According to r2SCAN, NbFeSe₄ (P6̄m2, no. 187) (biaxial ε∥ = +2.4%, (0001) plane) has an average DOS within approximately ±0.2 eV of the Fermi level of 0.664 states/eV per atom, a DOS spin polarization near EF of -1.29 % and a maximum local spin moment of 2.650 Bohr magnetons.
According to r2SCAN, double perovskite Ba₂MgTeO₆ has a bulk elastic modulus of 126 GPa.